Simulation summary

mTASK predicts that HgAg$_2$Cl$_2$Br$_2$ (C2, monoclinic) (applied [001]–[010] shear of +1.12%) has a calculated band gap of 2.43 eV. DFT-HSE06 predicts that antiperovskite AlLa$_3$C has a formation energy of -0.27 eV per atom.